We ran MVS on the (010) facet of strontium iron oxide Sr2FeO3 (Immm, orthorhombic) (t_film = 7.6 Å) and found that its valence band maximum below the vacuum level is 1.76 eV.
We ran hybrid DFT (HSE06) on Ga2BAs2Sb(100) surface (Imm2, orthorhombic) (t_film = 7.8 Å) and found that its valence band maximum below the vacuum level is 5.44 eV.